DFT results

1. La$_{3}$CSb in #63, (011) facet: DFT (r2SCAN) vacuum work function 2.49 eV
2. InAl2N3 in Cmc21: r2SCAN+rVV10 mass density 4.94 g/cm^3, energy above the convex hull of competing phases 5 meV/atom, cohesive energy 5.25 eV/atom
3. rhombohedral Ba₂AsBr in R-3m: DFT (r2SCAN) B$_{0}$ 27 GPa
4. PbZrO$_{4}$ in #88: DFT (r2SCAN) min. mode Gruneisen parameter at Γ (wavenumbers over 50 cm⁻¹) -0.05, −∂ln ω/∂ln V of the highest-frequency phonon at Γ 1.07, dω/dP of the highest-frequency Γ-point mode 4.18 cm⁻¹ per GPa, frequency of the highest optical mode at q = 0 neglecting LO–TO splitting 659 1/cm, pressure coefficient of the highest-frequency Raman-active mode 4.18 cm⁻¹ per GPa, hydrostatic bulk modulus 169 GPa
5. Sc$_{3}$Fe$_{7}$B$_{2}$ in #166: DFT (r2SCAN) shear modulus 89 GPa, E-modulus 222 GPa
6. In5Bi2Te in I4/mcm, no spin: r2SCAN+rVV10 V/N 28.5 A^3/atom
7. Rb$_{2}$MnCl$_{6}$ in #225: Boltzmann equation in r2SCAN (remark: without scattering by spins) ratio of maximum to minimum directional lattice thermal conductivity at 300 K from the Boltzmann transport equation with the r2SCAN functional 1.00, lattice contribution to the thermal conductivity along the least conducting axis at 300 K, calculated by solving the BTE with the r²SCAN functional 0.76 W/m-K, orientationally averaged κ$_{lat}$ at 300 K from r2SCAN 0.755 W/m-K
8. B2 CoAl in Pm-3m: r2SCAN+rVV10 mass density 6.31 g/cm^3, energy above the convex hull of competing phases -102 meV/atom, cohesive energy 4.90 eV/atom, total density of states (TDOS) at E$_{F}$ 0.18 per eV per atom; vs experiment: density = 6.14 g/cm³ (B2, from lattice parameters)